Ti3MoN2 in Imm2 by r2SCAN → electron-phonon coupling constant λ 0.721, electrons' mean free path at 300 K 1.924 nm
Bi4CdGa4Te in R3m, +3% biaxial strain in the (11-20) plane by HISS+SOC → calculated band gap 0.00 eV
zinc-blende CdSe in F-43m, -1.5% uniaxial strain along [110] by r2SCAN → calculated smallest direct gap 0.993 eV [experiment: unstrained CdSe (zincblende, F-43m): band gap = 1.7 eV (300 K)]
Br2Cl4Cs2Se in I4/mmm, -1.5% biaxial strain in the (001) plane by r2SCAN → strain normal to the (001) plane 1.517 %
AlLi2O4Rh in P2/m by PBEsol (remark: doubtful) → hole mass (harmonic mean over directions) 2.139 m_e
C54 Ge2Ti in Fddd, -1% uniaxial strain along [001] by HSE06 → lowest optical phonon at the zone centre (negative if imaginary) 95.08 cm⁻¹
BiPb2SbSe5 in Cm by MS-B86bl → calculated smallest direct gap 0.627 eV
BeGaAlTe4 in I-4 by HISS+SOC (remark: without LO-TO splitting) → highest zone-center phonon 463 cm-1
As2Ga2InN in Imm2 by r2SCAN → lattice constant a 3.807 Å, lattice constant b 3.894 Å, lattice constant c 16.19 Å, density 5.786 g/cm³, mean distance to the nearest neighbour 2.282 Å
half-Heusler HfIrSb in F-43m by LDA (remark: without LO-TO splitting) → highest zone-center phonon 182 cm-1
Ti3Ge in Pm-3n, on the lattice of Ti3Sn by PBEsol → magnetic moment 0.00 μB/atom
PtV5 in Cmmm by rev-vdW-DF2 → density of states within about 0.2 eV of the Fermi level 0.862 states/eV per atom
AsO6SnV in P312 by PBEsol (remark: not the ground state) → volume 10.6 Å³/atom
Ca2O6WZn in I4/m by r2SCAN (remark: doubtful) → electron effective mass 2.31 m_e
CaCrMnP2 in I-4m2, +1.5% biaxial strain in the (100) plane by PET-OMat-S (machine-learned potential) → lowest optical phonon at the zone centre (negative if imaginary) 160.0 cm⁻¹
Ag2AuMnS4 in I-42m, +1% biaxial strain in the (001) plane by HSE06 → magnetic moment 0.25 μB/atom
Cu2LiSi in Fm-3m by r2SCAN → density of states within about 0.2 eV of the Fermi level 0.215 states/eV per atom, mean Fermi velocity 11.00 10⁵ m/s, Drude plasma energy (mean over directions) 7.759 eV, resistivity times mean free path, ρλ (mean over directions) 9.149 10⁻¹⁶ Ω m²
MgO2Zn in I41/amd by PET-MAD-S 1.6 (machine-learned potential) → volume 9.5 Å³/atom
C2MoNbV2 in P4mm by HSE06 → volume 11.6 Å³/atom
BiGaMg2O6 in R3 by SevenNet-0 (machine-learned potential) → lowest optical phonon at the zone centre (negative if imaginary) 154.7 cm⁻¹
CsIrTe2 in R-3m, +0.75% uniaxial strain along [0001] by PBEsol (remark: doubtful) → mean electronic relative permittivity 13.38, long-wavelength refractive index (mean over directions) 3.657
As2Nb5P4Ta in P1 by LDA (remark: doubtful: it includes the strain energy of another functional's geometry) → energy of mixing from Nb3AsP2 and Ta3AsP2 in the Fdd2 structure -0.237 meV/atom
CuCNTe in R3m by GW (G0W0@HSE06) → calculated smallest direct gap 2.931 eV
Ag2AlAu2 in I4/mmm by PBEsol → density of states within about 0.2 eV of the Fermi level 0.261 states/eV per atom, shear modulus (Hill average) 22.98 GPa, Young's modulus (Hill average) 65.25 GPa, elastic constant C11 145.1 GPa, elastic constant C12 130.9 GPa, elastic constant C13 132.0 GPa
BP2Sb in P3m1 by r2SCAN → density 4.098 g/cm³, mean distance to the nearest neighbour 2.204 Å, lattice constant a 3.424 Å, lattice constant c 15.53 Å, mean distance from the Sb site to its 4 nearest neighbours 2.742 Å
Au2CuSn in R3m by vdW-DF-cx → volume 19.0 Å³/atom
MgIr2ZnGa2 in P-3m1 by PET-MAD-S 1.6 (machine-learned potential) → bulk modulus 145 GPa
Ca6S8Zr in Fm-3m by PBEsol → lowest optical phonon at the zone centre (negative if imaginary) 103.7 cm⁻¹, mean electronic relative permittivity 5.413, long-wavelength refractive index (mean over directions) 2.327, birefringence (extraordinary less ordinary index) 0.000
BiLi3Nb2O9 in P-3m1 by r2SCAN → calculated band gap 1.93 eV
BiIn4Sb3 in P-43m, +1.5% biaxial strain in the (001) plane by LDA+SOC → energy relative to the unstrained cell 2.624 meV/atom, mean in-plane stress, positive in tension 0.803 GPa
AgLiPd2Zr2 in Amm2 by r2SCAN → density of states within about 0.4 eV of the Fermi level 0.479 states/eV per atom, highest zone-centre vibration of the computed cell 450.5 cm⁻¹
CuNiTiZn in F-43m by PBEsol → formation energy -0.29 eV/atom